Computed values

According to scalar-relativistic ωB97M-V, the isolated neutral Sr–Rh diatomic system (collision: head-on, energy: CM frame, electronic state: lowest found) (remark: not checked against measurements) has a distance of closest approach at 1000 eV of 0.665 Å and a distance of closest approach at 3000 eV of 0.4721 Å.
According to HSE06 hybrid DFT, CoSn-type NiIn (remark: not checked against measurements; this method has a lower state, which isn't used) has a ρ₀λ product along a (constant mean free path approximation) of 33.2 ×10⁻¹⁶ Ω m², a (ρ₀λ)_c, constant mean free path of 6.15 ×10⁻¹⁶ Ω m² and a (ρ₀λ)_avg, average over transport directions, constant mean free path of 13.5 ×10⁻¹⁶ Ω m².
According to r²SCAN with HSE06 band edges, Li on Si's site in α-Si3N4 (P31c) (on the 6c site with 4 N neighbours at a mean 1.74 Å, with the pure elements as reservoirs) (remark: an unsure finite-size correction; not checked against measurements) has a formation energy with the Fermi level at midgap of 4.13 eV and a stable charge state q at midgap EF of -3 e.
According to r²SCAN+rVV10, a free-standing (001) film of 6 cation layers cut from brookite (Pbca) TiO2 (indexed on a 9.2 × 5.4 × 5.1 Å cell, with 2 HF taken up on each face per 50 Å² cell) (remark: not checked against measurements) has a layer-averaged bond length for cation layer 1 (layer 1 outermost, both faces averaged) of 1.893 Å, a layer-averaged bond length for cation layer 2 (layer 1 outermost, both faces averaged) of 1.940 Å and a layer-averaged bond length for cation layer 3 (layer 1 outermost, both faces averaged) of 1.943 Å.
At the r²SCAN + harmonic transition-state theory level, V_O near the SiO2/4H-SiC interface, polar (0001) and (000-1) faces (0.4 Å into the amorphous SiO2 from interface 2, the C face, (000-1), of 4H-SiC against SiO2, total charge 0, reaction: Si-C + H2 → Si-H + H-C) (remark: one path at one site in one model; only H's modes are counted; no tunnelling; not checked against measurements) shows a kH/kD for the forward reaction at 125 °C of 1.7, a kH/kD for the forward reaction at 400 °C of 1.8, a kH/kD for the reverse reaction at 125 °C of 3.0 and a kH/kD for the reverse reaction at 400 °C of 2.0.
According to ωB97X-D3(BJ), the gas-phase oxidative addition IrCp(CO) + CH3OH → IrH(CH3O)Cp(CO) has a reaction entropy change ΔS at 298 K and a pressure of 1 bar of -184.1 J/(mol K) and a ZPE contribution to the enthalpy of reaction of 1.5 kJ/mol.
At the optB88-vdW//rev-vdW-DF2 level, bond cleavage in Mo(NH)Cl2* yielding MoNCl2* and H* on the Mo/N-terminated (001) facet of β-phase Mo2N (remark: this method puts whole depositions too far uphill) shows a reaction energy for separately adsorbed reactants and products of -0.09 eV.
According to harmonic transition-state theory on rev-vdW-DF2, Al(CH3)I(ads) → AlI(ads) + CH3(ads) on Mo(110) (remark: this method missed its lab check on barriers; an adsorbate has partly split; a pose with a barely broken bond is lower; no saddle, as the path falls straight to the products) has a log10 of the forward rate coefficient in s⁻¹ at 200 °C of 0.2, a log10 of the forward rate coefficient in s⁻¹ at 300 °C of 2.2 and a log10 of the forward rate coefficient in s⁻¹ at 400 °C of 3.6.